hexagonal tantalum mononitride [No. 187], P bound to the Ta vacancy, P adjacent to 2 N / RPBE on rescaled r²SCAN geometries (remark: not checked against measurements; the small cell strains the interstitial, raising its energy) / binding energy Eb between the vacancy and the P interstitial (zero-point vibrations omitted, positive if binding is favourable) 5.02 eV / P–vacancy binding energy (relative to interstitial P, positive for attraction, with r2SCAN ZPE correction) 5.06 eV